Computed values

Au5Ag4Zn4 (space group I4/m), (110) surface, 7.1 Å film
functional: HSE06
remark: doubtful: it includes the strain energy of another functional's geometry
surface energy: 0.97 J/m²

Ni2PdCo (space group P4/mmm), (110) slab, slab thickness = 3.6 Å
functional: r2SCAN
mean distance to the nearest neighbour: 2.382 Å
distance between the film's outermost nuclei: 2.050 Å
shortest distance between two atoms: 2.320 Å

HfZn2Ga2 (space group Cmcm)
functional: PET-OMat-S (machine-learned potential)
formation energy: -0.27 eV per atom

Ir2Ca3Ge4 (space group C2/m), (010) slab, slab thickness = 6.4 Å
functional: r²SCAN+SOC
remark: doubtful: it includes the strain energy of another functional's geometry
surface energy: 1.09 J/m²

Sn4Ir4Sr3 (space group I-42m)
functional: r2SCAN
lattice constant a: 8.113 Å
lattice constant c: 8.113 Å

CoIrRu (space group I4mm), Pd_Ru center, site fraction 1/9
functional: PBEsol+DMFT
largest lasting moment of a d shell in the paramagnet: 0.586 μB
largest instantaneous moment of a d shell: 1.612 μB

AlCuRh14 (space group P4/mmm), v_Rh⁰ center (site 5 of 5), 32-site supercell
functional: vdW-DF3-opt1
density of states within about 0.4 eV of the Fermi level: 1.333 states/eV per atom

ordered Hg0.25Zn0.75S0.25Se0.75 (space group P1)
functional: HSE06
computed widest gap near the Fermi level: 1.544 eV
computed gap between filled and empty levels: 1.544 eV

WTiSi2C4 (space group P3m1), (11-20) surface, 7.9 Å film
functional: PBEsol
density of states within about 0.2 eV of the Fermi level: 0.289 states/eV per atom

Mo2P3 (space group Amm2)
functional: r²SCAN+D3(BJ)-ATM
volume: 15.4 Å³ per atom

HgCdBeS3 (space group P3m1), S_Hg⁰ center, 24-site supercell
functional: CAM-B3LYP
computed gap between filled and empty levels: 3.643 eV
net spin moment of the cell: 2 μB
largest spin moment on one atom: 0.706 μB

InKAs (space group P-1)
functional: HSE06
electron effective mass: 0.19 electron masses